DFT results

GaNi<sub>2</sub>Mo (space group P4/mmm, No. 123) (on the lattice of MoNi2Al) was studied in WC, where its density of states within about 0.2 eV of the Fermi level equals 0.864 states/eV per atom. NiSi (space group P4/nmm, No. 129) was studied in SCAN, where its density of states within about 0.2 eV of the Fermi level equals 0.272 states/eV per atom and its mean Fermi velocity equals 5.983 10⁵ m/s. Within DFT (PBEsol), ordered AgGa<sub>2.5</sub>Al<sub>0.5</sub> (space group I4/mmm, No. 139) is found to have a density of states within about 0.2 eV of the Fermi level of 0.403 states/eV per atom, an elastic constant C11 of 74.11 GPa, an elastic constant C12 of 83.44 GPa, an elastic constant C13 of 62.13 GPa, an elastic constant C33 of 105.4 GPa and an elastic constant C44 of -4.38 GPa. Within SCAN, InCuAgHf (space group F-43m, No. 216) is found to have a density of states within about 0.2 eV of the Fermi level of 0.314 states/eV per atom and a mean Fermi velocity of 7.697 10⁵ m/s. Within DFT (PBEsol), ordered Hf<sub>0.5</sub>Zr<sub>1.5</sub>Pd (space group P4mm, No. 99) (at 4 GPa) is found to have a density of states within about 0.2 eV of the Fermi level of 0.652 states/eV per atom. InAl4N3As2 (space group R3m) was studied in DFT-LDA, where its density of states within about 0.2 eV of the Fermi level equals 0.133 states/eV per atom. Within WC, Zn<sub>3</sub>Ag<sub>2</sub>Sc (space group P6/mmm, No. 191) (on the lattice of ScPd2Zn3) is found to have a density of states within about 0.2 eV of the Fermi level of 0.446 states/eV per atom. CsCl-type CoTi (+3% biaxial strain in the (110) plane) was studied in DFT-LDA, where its density of states within about 0.2 eV of the Fermi level equals 1.340 states/eV per atom, its mean Fermi velocity equals 3.141 10⁵ m/s and its largest spin moment on one atom equals 0.000 μB. Within MS-B86bl, ErScO2 (space group R-3m) is found to have a density of states within about 0.2 eV of the Fermi level of 1.344 states/eV per atom, a mean Fermi velocity of 0.826 10⁵ m/s, a spin polarisation near the Fermi level of -87.63 % and a largest spin moment on one atom of 2.647 μB. Within r2SCAN+SOC, Cu<sub>4</sub>Sc<sub>2</sub>Mg<sub>2</sub>B (space group I4/mmm, No. 139) is found to have a density of states within about 0.2 eV of the Fermi level of 0.500 states/eV per atom. Pt2NiGa (space group P4/mmm) was studied in DFT (r2SCAN), where its density of states within about 0.2 eV of the Fermi level equals 0.453 states/eV per atom, its mean Fermi velocity equals 3.744 10⁵ m/s, its spin polarisation near the Fermi level equals -51.87 % and its largest spin moment on one atom equals 0.705 μB. Al<sub>5</sub>CuRu<sub>4</sub> (space group P4/mmm, No. 123) was studied in MS-PBEl, where its density of states within about 0.2 eV of the Fermi level equals 0.562 states/eV per atom.